{"compound": "YAg4Sn3Te8", "space_group": "R-3m", "system": "(11-20) surface", "method": "r²SCAN", "WF [eV]": 4.9}
{"compound": "ZrVZn4", "space_group": "P63mc", "system": "(21-30) surface", "method": "r²SCAN", "WF [eV]": 4.5}
{"compound": "RuPdSbTe₃(100) surface", "space_group": "Pca2₁, no. 29", "method": "r2SCAN+rVV10", "WF [eV]": 4.7}
{"compound": "Pd₃Nb(20-21) surface", "space_group": "P6₃/mmc, no. 194", "method": "r²SCAN", "WF [eV]": 4.8}
{"compound": "Ir₂Os₄La₃(0001) surface", "space_group": "P-3m1, no. 164", "method": "r2SCAN+rVV10", "WF [eV]": 2.7}
{"compound": "Mn3N", "space_group": "Cmcm", "system": "(010) surface", "method": "r²SCAN", "WF [eV]": 3.8}
{"compound": "titanium diboride(101) surface", "space_group": "I4₁/amd, no. 141", "method": "r²SCAN", "WF [eV]": 3.2, "lab value": "TiB2 (P6/mmm): work function = 4.1 eV (298 K)"}
{"compound": "Zr21Si6C6N22", "space_group": "P-3m1", "system": "(0001) surface", "method": "GGA-PBEsol", "WF [eV]": 5.5}
{"compound": "CsRu3O6", "space_group": "P21/m", "system": "(001) surface", "method": "r²SCAN", "WF [eV]": 1.8}
{"compound": "dimolybdenum nitride(10-13) surface", "space_group": "P6₃/mmc, no. 194", "method": "r²SCAN", "WF [eV]": 4.2, "lab value": "Mo2N (phase not stated): work function = 5.33 eV"}
{"compound": "Ba5Ga2", "space_group": "Ibam", "system": "(211) surface", "method": "r2SCAN+rVV10", "WF [eV]": 2.2}
{"compound": "Au₂LuCsSb₂(0001) surface", "space_group": "P6₃/mmc, no. 194", "method": "r²SCAN", "WF [eV]": 1.0}
{"compound": "V5Si3", "space_group": "I4/mcm", "system": "(211) surface", "method": "r²SCAN", "WF [eV]": 4.5}
{"compound": "ZnIr₄(121) surface", "space_group": "I4/m, no. 87", "method": "r²SCAN", "WF [eV]": 5.3}
{"compound": "Hf3Mo2Si4", "space_group": "P212121", "system": "(010) surface", "method": "r²SCAN", "WF [eV]": 4.6}
{"compound": "Hf4SiN2", "space_group": "Cmcm", "system": "(110) surface", "method": "r²SCAN", "WF [eV]": 3.0}
{"compound": "CuBaSi(10-12) surface", "space_group": "P6₃/mmc, no. 194", "method": "r2SCAN+rVV10", "WF [eV]": 3.0}
{"compound": "Tm2CuAl", "space_group": "P4/mmm", "system": "(212) surface", "method": "r²SCAN", "WF [eV]": 3.3}
{"compound": "NbPt", "space_group": "P4/nmm", "system": "(001) surface", "method": "r²SCAN", "WF [eV]": 4.4}
{"compound": "CuBaGe(10-13) surface", "space_group": "P6₃/mmc, no. 194", "method": "r²SCAN", "WF [eV]": 2.7}
{"compound": "BeCu₃Mg₂(110) surface", "space_group": "P4₃32, no. 212", "method": "r²SCAN", "WF [eV]": 4.0}
{"compound": "TiTaFeCoAs2", "space_group": "Pmn21", "system": "(010) surface, no spin", "method": "GGA-PBEsol", "WF [eV]": 4.0}
{"compound": "Pd₇Sc(112) surface", "space_group": "I4/mmm, no. 139", "method": "r²SCAN", "WF [eV]": 4.6}
{"compound": "CsY2Te3", "space_group": "P-3m1", "system": "(01-11) surface", "method": "r2SCAN+rVV10", "WF [eV]": 2.5}
{"compound": "tungsten disilicide(011) surface", "space_group": "Fddd, no. 70", "method": "r²SCAN", "WF [eV]": 4.6, "lab value": "WSi2 (I4/mmm): work function = 4.62 eV"}
{"compound": "Tc₂V₂Si(110) surface", "space_group": "I4/mmm, no. 139", "method": "r²SCAN", "WF [eV]": 4.7}
{"compound": "WPt2", "space_group": "Immm", "system": "(001) surface", "method": "GGA-PBEsol", "WF [eV]": 5.6}
{"compound": "TbZr2Ru3", "space_group": "P4/mmm", "system": "(001) surface", "method": "r²SCAN", "WF [eV]": 2.5}
{"compound": "ZrYAsS(110) surface", "space_group": "P4/nmm, no. 129", "method": "r²SCAN", "WF [eV]": 3.1}
{"compound": "Ti₉C₄O₂(10-14) surface", "space_group": "P-3c1, no. 165", "method": "r²SCAN", "WF [eV]": 3.1}
{"compound": "NbNi", "space_group": "R-3m", "system": "(10-14) surface", "method": "r²SCAN", "WF [eV]": 4.3}
{"compound": "Mo₂W₂Ta(10-10) surface", "space_group": "R-3m, no. 166", "method": "r²SCAN", "WF [eV]": 4.1}